First-principles data

| Compound | Case | Functional | Remark | Solute segregation energy with respect to the most stable solute site in bulk Mo (negative for attraction) [eV] |
|---|---|---|---|---|
| interstitial carbon impurity at an asymmetric coincidence boundary (Σ33, 33.6°) with ($\bar{2}$ $\bar{1}$3 5)/($\bar{3}$ $\bar{3}$ 2) planes in bcc molybdenum | MLIP stability rank 16/76 (rank 1 most stable), solute coverage 0.72 atoms/nm² | GGA-PBEsol | not checked against measurements | -1.82 |